{"formula": "La₄NiAl₁₂", "sg": "Im-3m", "xc": "r²SCAN", "shortest Ni–Al bond length [angstrom]": 2.53, "nearest-neighbour Al–Al distance [angstrom]": 2.93, "shortest La–Al bond length [angstrom]": 3.14}